Simulation summary

Sc4PdPtCd2Zn4 in #8; DFT-PBE (remark: doubtful: it includes the strain energy of another functional's geometry); formation energy -0.46 eV per atom
LiTi2S4 in #227; DFT-PBEsol; formation energy -1.42 eV per atom
Co2Cu2In3Al3 in #6; DFT (LDA) (remark: doubtful: it includes the strain energy of another functional's geometry); formation energy -0.19 eV per atom
Mo2WO9 in #65; DFT (r2SCAN); formation energy -2.06 eV per atom
Zn5S4Se in #44; DFT (r2SCAN); formation energy -0.95 eV per atom
TaNbRe2Si8 in #2; PET-OMAD-S (machine-learned potential); formation energy -0.49 eV per atom
tantalum diselenide in #194, sheet, 1 layer; DFT (r2SCAN) (remark: doubtful: it includes the strain energy of another functional's geometry); formation energy -0.90 eV per atom
W3MoTe8 in Pm; optB86b-vdW (remark: doubtful: it includes the strain energy of another functional's geometry); formation energy -0.11 eV per atom